DFT results

Re on Ga's site in β-Ga2O3 (C2/m) (charge +3, spin 1/2, on the Ga site with 6 O at a mean 2.00 Å, about Cs symmetry, nucleus: Ga with 6 O at 1.89 to 2.16 Å, 3.17 Å from the atom with the most spin, mean of 2 alike) was studied in r²SCAN on HSE06 geometries, where its CQ(⁶⁹Ga) equals 17.7 MHz and its integrated spin magnetization in the atom's Voronoi volume equals 0.014 electrons. Within DD-PBE0 on HSE06 geometries, F substituting for N neighboring Zn substituting for Ga (FN–ZnGa) in wurtzite gallium nitride (charge 0, spin 1/2, about C1 symmetry, nucleus: Ga with 4 N at 1.94 to 1.95 Å, 3.15 Å from the atom with the most spin) (remark: this charge is never the stable one) is found to have a CQ(⁶⁹Ga) of 2.35 MHz and an integrated spin magnetization in the atom's Voronoi volume of 0.010 electrons. Ga substituting for Al neighboring a N self-interstitial (Ga_Al–N_i) in wurtzite aluminum nitride (P6_3mc, No. 186) (charge +1, spin 1, about Cs symmetry, nucleus: Ga with 4 N at 1.89 to 1.96 Å, part of the defect, 1.96 Å from the atom with the most spin) was studied in DD-PBE0 on HSE06 geometries, where its CQ(⁶⁹Ga) equals 47.7 MHz and its integrated spin magnetization in the atom's Voronoi volume equals 0.031 electrons. Ga substituting for Mg neighboring a H interstitial (Ga_Mg–H_i) in magnesium oxide (Fm-3m, No. 225) (charge -1, spin 1/2, about C3v symmetry, nucleus: Ga with 1 H at 1.61 Å, part of the defect and with the most spin) was studied in r²SCAN on HSE06 geometries (remark: this charge is never the stable one), where its CQ(⁶⁹Ga) equals -50.0 MHz and its integrated spin magnetization in the atom's Voronoi volume equals 0.407 electrons.